crystal & symmetry & case & method & remark & result \\
\hline
Ga-Zn-O in the amorphous phase (Ga:Zn at. ratio 5:1) & - & Ga atom (bonded to 5 O; 3.91 Å from the defect) at interstitial H (charge -1; as a hydroxyl; nearest metals Ga at 2.5 Å, Ga at 2.5 Å, Ga at 2.5 Å, Zn at 2.6 Å and Ga at 3.2 Å) & HSE06 on r²SCAN geometries & such values missed their lab check; a learned potential made the glass; metals trap two of the electrons & quadrupole coupling C_Q of ⁷¹Ga -7.1 MHz \\
germanium (Ge) & Fd3̄m & Se dopant on the Ge lattice site at the Shockley partial with 90° between its line and Burgers vector, Burgers vector 1/6⟨112⟩, line along ⟨110⟩, glide plane (111), core structure: glide set, with the double-period reconstruction, one defect per 16.1 Å of line & DFT-r2SCAN & - & distance from Se to its nearest atom (in the bulk, charge +1) 2.62 Å; Löwdin charge of Se (in the bulk, charge +1) 0.03 e; Hirshfeld moment of Se (in the bulk, charge +1) 0.04 μB \\
F/AlN(0001) at θ = 0.75 F per surface Al & - & O atom (bonded to Mo, and to Al of the surface; one of 2 alike) of intact adsorbed MoO2Cl2, surface coverage 1.00 nm⁻² & HSE06 ΔSCF on r²SCAN+rVV10 geometries & not checked against measurements; the slab has an unscreened polarization field; a bond of the surface opens & core-level O 1s binding-energy shift (relative to O bonded to Mo in gaseous MoO2Cl2) 0.29 eV \\
bare (001) face of tetragonal W₂N adopting the β-Mo₂N structure & - & ordered monolayer of the thiol C4H10S (R-SH → RS* + ½ H2, R = butyl), surface density 5.46 molecules per nm², 1 in each cell & r²SCAN+rVV10 on rev-vdW-DF2 geometries & this kind of calculation missed its lab check; such changes were mostly too negative & change in work function on coating -0.77 eV \\
the reaction Ir(cod)(Cp)* → Ir(cyclo[CCH2CH2CHCHCH2CH2CH])(Cp)* + H* on Ir(100) & - & cod: 1,5-cyclooctadiene & harmonic transition-state theory on rev-vdW-DF2 & this method missed its lab check on barriers; an adsorbate's ring lies on the surface, and has nearly left its metal & log10 of the backward rate constant in s⁻¹ (300 °C, per site at unit coverages) -21.5 \\
4H-SiC & P63mc & Al on Si's site next to Al on Si's site, 4H polytype, charge -1, spin 1/2, on the hexagonal site of Si and the hexagonal site of Si, about Cs symmetry & PBEsol on HSE06 geometries & - & net spin on all the Al atoms 0.05 electrons; net spin on all the C atoms 0.90 electrons; net spin on all the Si atoms 0.05 electrons \\
perovskite SrTiO₃ with 4 Sr replaced by Ca and 4 Ti by Hf in a supercell of 8 formula units & - & SQS, no configurational averaging, zero stress, space group: P1, pseudocubic axes: a ≤ b ≤ c & DFT-PBEsol & not checked against measurements; the perovskite cell's tilts and polarity may come from its cation order & mean bond angle at the anions that join octahedra 155.3 degrees; largest deviation of a cell angle from 90° 0.7 degrees \\
γ-InSe:N (R3m) with 3.12% of Se replaced by N (5.3 × 10^20 cm^-3) & - & bulk layered crystal, ordered array of neutral dopants, site bonded to 3 In in the upper half of its layer (along z), undoped r2SCAN+rVV10 lattice, site symmetry 3m, no SOC & LAK on r²SCAN+rVV10 geometries & not checked against measurements; another form is close in energy, and other methods may prefer it; its carriers are neither clearly free nor bound; the valence band edge is ill-defined & theoretical mean energy of the minority-spin impurity band in the gap (above the valence band edge) 0.16 eV; theoretical bottom of the minority-spin impurity band in the gap (above the valence band edge) 0.06 eV; theoretical top of the minority-spin impurity band in the gap (above the valence band edge) 0.31 eV; filling of the minority-spin impurity band in the gap 2 %; share on N of the minority-spin impurity band in the gap 38 %; share on N's neighbors of the minority-spin impurity band in the gap 10 % \\
an extra Ir atom in porous organosilicate glass (SiCOH) with two methyl groups to three Si & - & charge +2, Fermi level at mid-gap, mean over cells' lowest sites & r²SCAN+rVV10 on r²SCAN geometries & not checked against measurements; the glass is a bond-switching model & solution energy (against bulk Ir) 8.14 eV; solution energy (against a free Ir atom) 0.57 eV \\
amorphous InGaZnO4 of low density (5.24 g/cm³) & - & Zn atom (bonded to 5 O; 3.44 Å from the defect) at an O vacancy (charge +2; the missing O was bonded to 1 In and 2 Ga; nearest metals Ga at 2.0 Å, In at 2.6 Å, Zn at 2.8 Å, Ga at 2.8 Å and Ga at 3.2 Å) & LAK on r²SCAN geometries & such values missed their lab check; a learned potential made the glass; includes a lasting rearrangement of the glass & quadrupole coupling C_Q of ⁶⁷Zn -14.1 MHz \\
MgF₂(110) facet & - & reaction Mg(OiPr)* + F* → Mg vacancy + MgF(OiPr)(g) at a top Mg atom (originally bonded to 5 F), 1.58 nm² supercell & r²SCAN+rVV10 & not checked against measurements & desorption energy of the etch product 6.52 eV \\
AlOs & Pm3̄m & freestanding 0.85-nm-thick (110)-oriented thin film, at 300 K, for charge transport in the [11̄0] direction in a slab of 4 atomic planes & PBEsol on rescaled r²SCAN geometries & not checked against measurements & ballistic conductance per width (Fermi level shifted by -0.2 eV) 11.0 G₀/nm; ballistic conductance per width (Fermi level shifted by -0.1 eV) 11.1 G₀/nm; ballistic conductance per width (Fermi level shifted by +0.1 eV) 10.8 G₀/nm; ballistic conductance per width (Fermi level shifted by +0.2 eV) 9.74 G₀/nm \\
cobalt interstitial in amorphous Y₂Si₂O₇ & - & total charge +3, EF halfway between the band edges, sample mean over cells with the metal at each cell's lowest-energy site & PBEsol on r²SCAN geometries & not checked against measurements; a learned potential made the glass & solution energy (against bulk Co) 3.90 eV; solution energy (against a free Co atom) -1.92 eV \\
a single Fe adatom at an A step (with a square microfacet) of Ru(0001) & - & - & DFT-PBEsol & the same calculation in r2SCAN+rVV10 missed its lab check on metal adatoms & adsorption energy at the step's foot, from the free atom (negative if bound) -5.743 eV \\
the aqueous oxidation of the Si-Si bond of Si(OH)3-SiH2CH3 (a cluster model of carbon-doped silicon) by HO2⁻ & - & 3 further explicit waters, etchant at 1 mol/L, multistep oxidation & B3LYP-D4/C-PCM & this method missed its lab check & Gibbs energy rise at 25 °C (between the two points that set ωB97M-V's barrier) 47.0 kJ/mol \\
hydroxylated anatase TiO₂(001) slab with 4.7 terminally bound OH per nm² of surface & - & N atom (bonded to 2 C) of intact adsorbed 1,2,4-triazole, surface coverage 0.78 nm⁻² & r²SCAN ΔSCF on r²SCAN+rVV10 geometries & the real surface's full reconstruction is left out & core-level N 1s binding energy (from the vacuum level of the adsorbate-free surface, calibrated to one measured line) 404.70 eV \\